crystal, symmetry, case, method, density of states within about 0.4 eV of the Fermi level [states/eV per atom], energy relative to the unstrained cell [meV/atom], "mean in-plane stress, positive in tension [GPa]"
Ag2 Au1 Ni3 Pd3 Sn6, R3, (10-10)-plane biaxial strain: +1%, HSEsol, 0.264, 1.821, 1.804